DFT results

formula  space group  case  functional  remark  shortest distance from Nb to its first shell of neighbours [Å]
Nb11Ti  Cmmm, #65  uniaxial strain ∥ [100]: -3%, transverse dimensions constant  DFT-r2SCAN  doubtful: the k-mesh, or the interpolation on it, may be too coarse  2.788